A defect pair of an aluminum atom occupying a hafnium lattice site and a fluorine atom occupying an oxygen lattice site in o-HfO₂ (space group Pca2₁, no. 29) (in its lowest form at each charge) was studied in HSE06 hybrid DFT (remark: not checked against measurements), where its change in formation energy at a hydrostatic volume change of -1.5% (charge -2, Fermi level at the valence band top) equals -56 meV, its change in formation energy at a hydrostatic volume change of +1.5% (charge -2, Fermi level at the valence band top) equals 52 meV, its change in formation energy at -2% biaxial strain in the (001) plane (charge -2, Fermi level at the valence band top) equals -91 meV, its change in formation energy at +2% biaxial strain in the (001) plane (charge -2, Fermi level at the valence band top) equals -63 meV, its change in formation energy at -1% strain under uniaxial stress along [100] (charge -2, Fermi level at the valence band top) equals -38 meV and its change in formation energy at +1% strain under uniaxial stress along [100] (charge -2, Fermi level at the valence band top) equals 24 meV. An oxygen-site vacancy in ordered Hf₀.₅Zr₀.₅O₂ (space group Pc, no. 7) (an ordered alloy, in its lowest form at each charge) was studied in HSE06 hybrid DFT (remark: the supercell may bias an open shell's anisotropy; not checked against measurements), where its change in formation energy at a hydrostatic volume change of -1.5% (charge +1, Fermi level at the valence band top) equals -24 meV, its change in formation energy at a hydrostatic volume change of +1.5% (charge +1, Fermi level at the valence band top) equals 14 meV, its change in formation energy at -2% biaxial strain in the (001) plane (charge +1, Fermi level at the valence band top) equals -98 meV, its change in formation energy at +2% biaxial strain in the (001) plane (charge +1, Fermi level at the valence band top) equals 41 meV, its change in formation energy at -1% strain under uniaxial stress along [100] (charge +1, Fermi level at the valence band top) equals 2 meV and its change in formation energy at +1% strain under uniaxial stress along [100] (charge +1, Fermi level at the valence band top) equals -4 meV.